[hybrid DFT (HSE06)] Ta5Ni2 in I4/mmm: volume = 16 Å³/atom
[PBEsol+SOC] NiSiO3 in R3c: net moment = 0.4 μB/atom